DFT results

Crystal  Case  Theory  Remark  Result
glassy InGaZnO₄  Ga atom (bonded to 4 O; 3.32 Å from the defect) at an O vacancy holding two H (charge 0; as two H on metals; the missing O was bonded to 3 In and 1 Zn; nearest metals In at 2.1 Å, In at 2.3 Å, Zn at 2.3 Å, In at 2.4 Å and Zn at 2.9 Å)  DFT (r2SCAN)  such values missed their lab check; a learned potential made the glass; includes a lasting rearrangement of the glass  C_Q (e²qQ/h) of ⁷¹Ga 19.0 MHz; asymmetry parameter η of the electric field gradient tensor 0.76
amorphous In-Ga-Zn oxide (In:Ga:Zn = 1:3:2)  Ga atom (bonded to 4 O; 3.94 Å from the defect) at an O vacancy holding one H (charge -1; as H on metal; the missing O was bonded to 1 In and 2 Ga; nearest metals Ga at 1.8 Å, Ga at 2.0 Å, Ga at 2.8 Å, In at 3.0 Å and Zn at 3.3 Å)  DFT (r2SCAN)  such values missed their lab check; a learned potential made the glass; metals trap two of the electrons, and in HSE06 such forms are almost never as stable as charge +1; includes a lasting rearrangement of the glass  C_Q (e²qQ/h) of ⁷¹Ga 6.6 MHz; asymmetry parameter η of the electric field gradient tensor 0.44
amorphous In-Ga-Zn-O (In:Ga:Zn = 2:1:1)  Ga atom (neighbours O at 1.81, 1.90 and 1.96 Å; H at 1.62 Å; nearest metal In at 2.99 Å; 1.62 Å from the defect) at an O vacancy holding one H (charge +1; as H on metal; the missing O was bonded to 1 In and 2 Ga; nearest metals Ga at 1.8 Å, In at 2.0 Å, Ga at 2.7 Å, Zn at 3.2 Å and In at 3.3 Å)  HSE06 on r2SCAN geometries  such values missed their lab check; a learned potential made the glass  C_Q (e²qQ/h) of ⁷¹Ga -27.5 MHz; asymmetry parameter η of the electric field gradient tensor 0.50
amorphous oxide of In and Ga in the atomic ratio 1:5  Ga atom (neighbours O at 1.94, 1.94, 1.98, 1.98 and 2.00 Å; nearest metal Ga at 2.91 Å; 2.5 Å from the defect) at an O vacancy (charge +2; the missing O was bonded to 3 Ga; nearest metals Ga at 2.0 Å, Ga at 2.1 Å, Ga at 2.5 Å, In at 3.0 Å and Ga at 3.3 Å)  HSE06 on r2SCAN geometries  such values missed their lab check; a learned potential made the glass  C_Q (e²qQ/h) of ⁷¹Ga 24.5 MHz; asymmetry parameter η of the electric field gradient tensor 0.05
glassy Ga₂O₃  Ga atom (bonded to 5 O; 3.72 Å from the defect) at interstitial H (charge -1; as a hydroxyl; nearest metals Ga at 2.4 Å, Ga at 2.6 Å, Ga at 2.7 Å, Ga at 2.8 Å and Ga at 2.9 Å)  LAK on r2SCAN geometries  such values missed their lab check; a learned potential made the glass; metals trap two of the electrons, and in HSE06 such forms are almost never as stable as charge +1; includes a lasting rearrangement of the glass  C_Q (e²qQ/h) of ⁷¹Ga 8.9 MHz